As measured, SnO2 (tetragonal, P42/mnm) has a formation enthalpy of -577.63 kJ/mol (298 K). fluorite-type tin dioxide in Fm-3m was studied in r2SCAN, where its E_f equals -1.69 eV per atom.
AsIn₅P₄ in R3m was studied in PBE, where its E_f equals -0.24 eV per atom.